Computed values

formula & symmetry & functional & ⟨ε2^inter⟩ (800–2500 nm) \\
\hline
Ca2PdGa3Al4 & P-4m2 & r2SCAN & 26 \\
Chevrel-phase PrMo6Se8 & - & r2SCAN & 3.8 \\
Ti2W2Rh & I4/mmm & r2SCAN & 47 \\
Au3Zn4 & Immm & r2SCAN & 41 \\
Zr4SiTe2 & I4/mcm & r2SCAN & 27 \\
HoCoC2 & Amm2 & r2SCAN & 16 \\
HfNbAu6 & C2/m & r2SCAN & 34 \\
MgZrCu & I4mm & r2SCAN & 25 \\
Pd3Pt & Cmmm & r2SCAN & 47 \\
PtIr2Te6 & C2/m & r2SCAN+rVV10 & 20 \\
Ag2Au & I4/mmm & r2SCAN & 12 \\
Ti4GeAsN2 & P-6m2 & r2SCAN & 39 \\
Zn3In4 & P6/mmm & r2SCAN & 87 \\
Ba2TlIn & Amm2 & r2SCAN & 31 \\
Ba2CaPd3Sb4 & P-4m2 & r2SCAN+rVV10 & 22 \\
TaPtSi & P-62m & r2SCAN & 29 \\
BaCuAuGe2 & I-4m2 & r2SCAN & 13 \\
HfNiSi2 & Immm & r2SCAN & 39 \\
Ba2PdAuBi2 & P-6m2 & r2SCAN+rVV10 & 11 \\
Y4C2Se & R-3m & r2SCAN+rVV10 & 9.2 \\
SrCa2GaO & P4/mmm & r2SCAN & 4.7 \\
FePt6Zn & P4/mmm & r2SCAN & 45 \\
Hf2MnIr & P4/mmm & r2SCAN & 16 \\
LaCoSi2 & R-3m & r2SCAN & 26 \\
YPd2Cu3 & P6/mmm & r2SCAN & 50 \\
V4ZnGaC2 & P-6m2 & r2SCAN & 36 \\
Ag2Au5Zn2In & P4/mbm & r2SCAN & 46 \\
SrZnGe2 & Cmcm & r2SCAN & 26 \\
Pd4Au3Sb & I4/mmm & r2SCAN & 35 \\
TaRuPd2 & P4/mmm & r2SCAN & 33 \\
CaLa5Pt6 & Immm & r2SCAN & 15 \\
Au5ZnSn & P4/mmm & r2SCAN & 45 \\